With r2SCAN, we obtain for Nb2CoB2 (space group Immm) a C_abs/V of a small sphere in water (400–700 nm) of 12 μm²/μm³ and a C_abs/V of a small sphere in water (700–1350 nm) of 4.7 μm²/μm³.
With r2SCAN, we obtain for AlZr6N4 (space group Cmcm) a C_abs/V of a small sphere in water (400–700 nm) of 19 μm²/μm³ and a C_abs/V of a small sphere in water (700–1350 nm) of 5.3 μm²/μm³.
With r²SCAN+rVV10, we obtain for Hg4I (space group C2/m) a C_abs/V of a small sphere in water (400–700 nm) of 11 μm²/μm³ and a C_abs/V of a small sphere in water (700–1350 nm) of 6.3 μm²/μm³.
With r2SCAN, we obtain for Ca2CuSi2 (space group C2/m) a C_abs/V of a small sphere in water (400–700 nm) of 12 μm²/μm³ and a C_abs/V of a small sphere in water (700–1350 nm) of 7.2 μm²/μm³.
Calculations on MnNiCu2 (space group I-4m2) with r2SCAN yield a C_abs/V of a small sphere in water (400–700 nm) of 16 μm²/μm³ and a C_abs/V of a small sphere in water (700–1350 nm) of 5.8 μm²/μm³.
Calculations on Ca2Fe2O7 (space group Fd-3m) with r²SCAN+U yield a C_abs/V of a small sphere in water (400–700 nm) of 19 μm²/μm³ and a C_abs/V of a small sphere in water (700–1350 nm) of 6.9 μm²/μm³.
With r2SCAN, we obtain for TaVGaC (space group P63mc) a C_abs/V of a small sphere in water (400–700 nm) of 11 μm²/μm³ and a C_abs/V of a small sphere in water (700–1350 nm) of 5.8 μm²/μm³.
Calculations on Mg2InBi (space group P21/m) with r²SCAN+rVV10 yield a C_abs/V of a small sphere in water (400–700 nm) of 9.1 μm²/μm³ and a C_abs/V of a small sphere in water (700–1350 nm) of 3.6 μm²/μm³.
Calculations on Ti2Zn5Sn (space group Pbam) with r2SCAN yield a C_abs/V of a small sphere in water (400–700 nm) of 15 μm²/μm³ and a C_abs/V of a small sphere in water (700–1350 nm) of 6.4 μm²/μm³.
With r²SCAN+rVV10, we obtain for La2IrCl (space group R-3m) a C_abs/V of a small sphere in water (400–700 nm) of 11 μm²/μm³ and a C_abs/V of a small sphere in water (700–1350 nm) of 11 μm²/μm³.
Calculations on CaPdZnGa2 (space group I-4m2) with r2SCAN yield a C_abs/V of a small sphere in water (400–700 nm) of 32 μm²/μm³ and a C_abs/V of a small sphere in water (700–1350 nm) of 4.4 μm²/μm³.
Calculations on MgPd5In2 (space group I4/mmm) with r2SCAN yield a C_abs/V of a small sphere in water (400–700 nm) of 27 μm²/μm³ and a C_abs/V of a small sphere in water (700–1350 nm) of 4.7 μm²/μm³.
Calculations on La2MgAg3Zn4 (space group P-4m2) with r2SCAN yield a C_abs/V of a small sphere in water (400–700 nm) of 26 μm²/μm³ and a C_abs/V of a small sphere in water (700–1350 nm) of 4.9 μm²/μm³.
Calculations on ScMgAg (space group Pnma) with r2SCAN yield a C_abs/V of a small sphere in water (400–700 nm) of 30 μm²/μm³ and a C_abs/V of a small sphere in water (700–1350 nm) of 4.5 μm²/μm³.
Calculations on La2Rh5Zn2Sn (space group P4/mbm) with r2SCAN yield a C_abs/V of a small sphere in water (400–700 nm) of 15 μm²/μm³ and a C_abs/V of a small sphere in water (700–1350 nm) of 5.7 μm²/μm³.
Calculations on Y4Cu3Zn (space group Pmmm) with r2SCAN yield a C_abs/V of a small sphere in water (400–700 nm) of 26 μm²/μm³ and a C_abs/V of a small sphere in water (700–1350 nm) of 8.1 μm²/μm³.
Calculations on EuTiO3 (space group I4/mcm) with r2SCAN yield a C_abs/V of a small sphere in water (400–700 nm) of 2.6 μm²/μm³ and a C_abs/V of a small sphere in water (700–1350 nm) of 14 μm²/μm³.
With r2SCAN, we obtain for Sr4Mg6F19 (space group I23) a C_abs/V of a small sphere in water (400–700 nm) of 2.7 μm²/μm³ and a C_abs/V of a small sphere in water (700–1350 nm) of 14 μm²/μm³.
Calculations on Ti5BBi3 (space group P63/mcm) with r2SCAN yield a C_abs/V of a small sphere in water (400–700 nm) of 13 μm²/μm³ and a C_abs/V of a small sphere in water (700–1350 nm) of 4.9 μm²/μm³.
Calculations on Mg2PtAu (space group P4/mmm) with r2SCAN yield a C_abs/V of a small sphere in water (400–700 nm) of 14 μm²/μm³ and a C_abs/V of a small sphere in water (700–1350 nm) of 2.7 μm²/μm³.
Calculations on CaY3Ag4 (space group P4/mmm) with r2SCAN yield a C_abs/V of a small sphere in water (400–700 nm) of 38 μm²/μm³ and a C_abs/V of a small sphere in water (700–1350 nm) of 6.5 μm²/μm³.
Calculations on CaCuGe (space group Pnma) with r2SCAN yield a C_abs/V of a small sphere in water (400–700 nm) of 13 μm²/μm³ and a C_abs/V of a small sphere in water (700–1350 nm) of 7.8 μm²/μm³.
Calculations on Y2FeCoSi2 (space group P-4m2) with r2SCAN yield a C_abs/V of a small sphere in water (400–700 nm) of 20 μm²/μm³ and a C_abs/V of a small sphere in water (700–1350 nm) of 7.1 μm²/μm³.
Calculations on La3Rh2Ge4 (space group C2/m) with r2SCAN yield a C_abs/V of a small sphere in water (400–700 nm) of 16 μm²/μm³ and a C_abs/V of a small sphere in water (700–1350 nm) of 6.3 μm²/μm³.
With r2SCAN, we obtain for YbCu2 (space group Imma) a C_abs/V of a small sphere in water (400–700 nm) of 22 μm²/μm³ and a C_abs/V of a small sphere in water (700–1350 nm) of 4.6 μm²/μm³.
With r2SCAN, we obtain for LaMg11Rh (space group C2/m) a C_abs/V of a small sphere in water (400–700 nm) of 17 μm²/μm³ and a C_abs/V of a small sphere in water (700–1350 nm) of 4.0 μm²/μm³.
Calculations on Y2Co2AlSn3 (space group Cm) with r2SCAN yield a C_abs/V of a small sphere in water (400–700 nm) of 13 μm²/μm³ and a C_abs/V of a small sphere in water (700–1350 nm) of 4.3 μm²/μm³.
With r2SCAN, we obtain for Hf2In (space group P63/mmc) a C_abs/V of a small sphere in water (400–700 nm) of 13 μm²/μm³ and a C_abs/V of a small sphere in water (700–1350 nm) of 5.4 μm²/μm³.
Calculations on YAlGe (space group P-6m2) with r2SCAN yield a C_abs/V of a small sphere in water (400–700 nm) of 15 μm²/μm³ and a C_abs/V of a small sphere in water (700–1350 nm) of 4.2 μm²/μm³.
Calculations on Ca4Rh2CuZn (space group P-6m2) with r²SCAN+rVV10 yield a C_abs/V of a small sphere in water (400–700 nm) of 27 μm²/μm³ and a C_abs/V of a small sphere in water (700–1350 nm) of 11 μm²/μm³.
Calculations on Sn3TeSe8 (space group R-3m) with r²SCAN+rVV10 yield a C_abs/V of a small sphere in water (400–700 nm) of 5.8 μm²/μm³ and a C_abs/V of a small sphere in water (700–1350 nm) of 2.0 μm²/μm³.
Calculations on ScPtGaGe (space group Amm2) with r2SCAN yield a C_abs/V of a small sphere in water (400–700 nm) of 13 μm²/μm³ and a C_abs/V of a small sphere in water (700–1350 nm) of 4.2 μm²/μm³.